Simulation summary

Task: estimate the transition-state theory on HSE06-D3(BJ)//r2SCAN+rVV10 (no better than guessing on published processes) result for the initial uptake of bis(2,4-dimethylpentadienyl)ruthenium with no inhibitor on model W native-oxide surface (amorphous WO$_3$, 4.1 OH sites/nm²) with respect to amorphous SiO$_2$ (4.1 OH sites/nm²) (p$_{precursor}$ = 10 Pa) (remark: r2SCAN+rVV10 missed its lab check on sticking probabilities; first steps on ideal surfaces, not a film's selectivity; one patch of a glass that a learned potential made; the slab has a lower form; this approach missed its lab check on selectivity; uptake on SiO2 is rough).
Answer: decades of uptake selectivity, oxidised W over SiO$_2$, at 250 °C 8.3 and decades of uptake selectivity, oxidised W over SiO$_2$, at 350 °C 7.9